Simulation summary

## Er-substituted m-phase ZrO2 (P21/c) with an Er cation fraction of 6.25% and a compensating O-vacancy fraction of 1.56%, ε_xx = ε_yy = +2% referred to the polar phase's (111) plane, this phase's own lowest-energy orientation, one SQS realization, Zr30Er2O63
LDA results
remark: not checked against measurements
mean static k value at fixed strain: 20.3
out-of-plane static dielectric constant (constant strain, long axis ~55° and twofold axis ~55° from the film normal, normal inside the obtuse angle): 20.7
mean electronic dielectric constant: 5.37
ε_min^S (static, smallest principal value): 17.6
ε_2^S (static, ε_1^S ≤ ε_2^S ≤ ε_3^S, principal values): 21.3
largest principal low-frequency dielectric constant, clamped (fixed strain): 22.0

## MoOCl on Si-terminated tetragonal MoSi2(112)
rev-vdW-DF2 results
vibrational zero-point energy change accompanying adsorption: 0.05 eV
Bader charge on the adsorbate (net): -0.93 e
ΔΦ (after minus before adsorption) at one adsorbate per 1.24 nm²: 0.45 eV
wavenumber of the stiffest harmonic adsorbate mode: 611 1/cm

## Mg on In's site near the interface of amorphous HfO2 on amorphous In3GaZn2O8, 3.2 Å into the amorphous In3GaZn2O8 from interface 1
HISS results
remark: one site in one model; the same calculation in HSE06 missed its lab check
+1/-1 CTL referenced to the VBM of amorphous In3GaZn2O8: 1.58 eV

## La-doped polar orthorhombic Hf0.5Zr0.5O2 (Pca2₁) with La on 6.25% of cation sites and charge-compensating vacancies on 1.56% of O sites, -1% biaxially strained (001) film, disorder represented by a single Hf15Zr15La2O63 SQS, concerted polarization flip via Pbcm as the oxygens pass between cations from one side of their plane to the other
r²SCAN results
remark: not checked against measurements
energy barrier for polarization reversal: 144.3 meV per formula unit
reaction energy of polarization switching, E_final − E_initial, without dopant rearrangement: 5.1 meV per formula unit
ferroelectric polarization P_s along c, half of the total reversal 2P_s: 65.9 μC/cm²

## single Ru atom on freestanding monolayer 1H-TaS2 with an O_S substitutional defect in the upper face
rev-vdW-DF2 results
remark: the same calculation in r2SCAN+rVV10 missed its lab check
binding energy at the most stable site, relative to the free atom (positive = bound): 6.56 eV
energy at the penetration transition state, referenced to the free atom: -3.00 eV
ΔE at the most stable site vs. bulk Ru: 0.60 eV
transition-state energy for passing through the sheet, relative to bulk Ru: 4.17 eV
energy at the most stable site relative to an adatom on the pristine sheet: -1.26 eV
energy difference between the penetration transition state and an adatom on the pristine sheet, positive if the transition state is higher: 2.30 eV

## reaction InBr3(g) + e⁻ → InBr2(g) + Br⁻(g)
r2SCAN-D4//ωB97X-D3(BJ) results
remark: not checked against measurements
thermodynamic energy threshold E_thr at 0 K: -0.21 eV

## CuAl2 [I4/mcm], free-standing 0.96 nm diameter [001] nanowire, 24 atoms per repeat, as Al16Cu8
RPBE on rescaled r2SCAN geometries results
remark: not checked against measurements; partly reconstructed from the ideal cut
excess energy with respect to bulk at 0 K: 0.429 eV atom⁻¹
excess energy normalized by the nominal surface area at 0 K: 1.10 J m⁻²

## tetragonal hafnia, tungsten at an interstitial site
r²SCAN results
remark: the spin is unsure; a lower state may be missing
number of unpaired electrons in the +6 charge state: 0.0
number of unpaired electrons in the +5 charge state: 1
number of unpaired electrons in the +4 charge state: 0.0
number of unpaired electrons in the +2 charge state: 0.0

## gas-phase reaction CH3CH2OH → CH2OH + CH3
r2SCAN-D4//PBE0-D3(BJ) results
remark: not checked against measurements
ΔH_298K of reaction: 329.2 kJ/mol

## free-standing (100)-cut membrane of rutile-structured TiO2 (P42/mnm) comprising 6 cationic layers, 2×2 supercell, 2 × (O adsorbed as peroxide) per 54 Å² cell on each surface
r2SCAN+rVV10 results
remark: not checked against measurements
eff. coordination no., cation layer 1 from the surface, avg. of both faces: 5.6
eff. coordination no., cation layer 2 from the surface, avg. of both faces: 5.8
eff. coordination no., cation layer 3 from the surface, avg. of both faces: 5.9

## SiO2 on (111) silicon, O atom (bonded to 2 Si at 1.61 to 1.65 Å with an angle of 152°; 4.2 Å from the defect's centre; 0.9 Å into the amorphous SiO2 from the interface) at interstitial H (charge -1; 0.6 Å into the amorphous SiO2 from the interface) in a stack
HSE06 ΔSCF results
remark: atoms' shifts narrowly missed their lab check; one small model of the interface; a lower structure may be missing
E_B(O 1s, with defect) − E_B(O 1s, same atom without defect): -0.38 eV

## bixbyite In2O3 [Ia-3], Bi on In's site, on the In site with 6 O neighbours at a mean 2.19 Å, net spin 0 μB at charge +2 and 1 μB at charge +1, in a metastable form at charge +2
r²SCAN results
ΔQ (+2/+1): 1.46 amu^½ Å
maximum atomic displacement between charge states +2 and +1: 0.11 Å